monoclinic zirconia [P21/c, no. 14], F_O-H_i, energetically preferred configuration in each charge state by r2SCAN (remark: not checked against measurements) -> relaxation volume in charge state 0 1.7 Å³, formation energy sensitivity to equibiaxial tensile strain in the (001) plane for the defect with charge 0, ∂E_form/∂ε -39 meV/%, dE_f/dε (uniaxial stress ∥ [100], tensile ε > 0, q = 0) -26 meV/%
theta-Al2O3 [C2/m], interstitial W, in the lowest form on its migration path by r2SCAN (remark: a rival form or path lies close; not checked against measurements) -> trace of the relaxation volume tensor for q = +2, EF at the VBM 22.0 Å³, relaxation volume of the defect with charge +2, electron chemical potential at the CBM 36.4 Å³
argutite (germanium dioxide), Ru_i center, in the lowest-lying minimum on its diffusion path by HSE06 (remark: a rival form or path lies close; not checked against measurements) -> trace of the relaxation volume tensor for q = +2, EF at the VBM 19.7 Å³, relaxation volume of the defect with charge +2, electron chemical potential at the CBM 36.6 Å³
fcc nickel, Al_Ni center by PBEsol (remark: the same calculation in RPBE missed its lab check) -> defect relaxation volume 1.9 Å³, formation energy sensitivity to equibiaxial tensile strain in the (111) plane, ∂E_form/∂ε -38 meV/%, ∂E_form/∂ε for [100] uniaxial loading with free lateral relaxation, tensile strain positive -7 meV/%
wurtzite GaN [P63mc], P on N's site next to interstitial H, in its lowest form at each charge by r2SCAN (remark: not checked against measurements) -> trace of the relaxation volume tensor for q = -1, EF at the VBM 18.2 Å³, relaxation volume of the defect with charge -1, electron chemical potential at the CBM 12.5 Å³, gradient of formation energy against tensile biaxial strain, (001) plane, charge -1, p-type limit (EF at VBM) -274 meV/%, strain derivative of the defect formation energy for uniaxial stress along [100] (tensile strain positive), charge state -1, EF at the VBM, minimum over defect orientations -95 meV/%, max. dE_f/dε over orientations (uniaxial stress ∥ [100], tensile ε > 0, q = -1, EF = E_VBM) -91 meV/%
wurtzite aluminum nitride, O_N-Y_Al, energetically preferred configuration in each charge state by DD-r2SCAN (remark: not checked against measurements) -> trace of the relaxation volume tensor for q = +1, EF at the VBM 10.7 Å³, relaxation volume of the defect with charge +1, electron chemical potential at the CBM 17.8 Å³, gradient of formation energy against tensile biaxial strain, (001) plane, charge +1, p-type limit (EF at VBM) -187 meV/%, strain derivative of the defect formation energy for uniaxial stress along [100] (tensile strain positive), charge state +1, EF at the VBM, minimum over defect orientations -82 meV/%, max. dE_f/dε over orientations (uniaxial stress ∥ [100], tensile ε > 0, q = +1, EF = E_VBM) -36 meV/%
diamond cubic silicon [Fd-3m, no. 227], In_Si-V_Si, in the lowest-lying minimum on its diffusion path by HSE06 (remark: the same calculation in r2SCAN missed its lab check) -> relaxation volume in charge state 0 -12.0 Å³
3C-silicon carbide, B_Si-H_i, energetically preferred configuration in each charge state by DD-r2SCAN (remark: not checked against measurements) -> relaxation volume in charge state 0 -1.3 Å³, formation energy sensitivity to equibiaxial tensile strain in the (001) plane for the defect with charge 0, ∂E_form/∂ε 26 meV/%, minimum ∂E_form/∂ε over orientations, uniaxial tension along [110] with lateral relaxation, charge state 0 -46 meV/%, rate of change of the formation energy with uniaxial-stress tensile strain along [110], q = 0, highest value over orientations 73 meV/%